In2GaCl3 [P-1]; r²SCAN+rVV10; electron mass (at 14° from [101]): 0.40 m_e; electron mass (at 9° from [11−1]): 0.42 m_e; electron mass (at 18° from [011]): 0.49 m_e
RbHf2Br9 [P2/c, monoclinic]; r²SCAN+rVV10; electron mass (at 10° from the normal to the bc plane): 1.7 m_e; electron mass (at 10° from c): 3.5 m_e; electron mass (along b): 7.1 m_e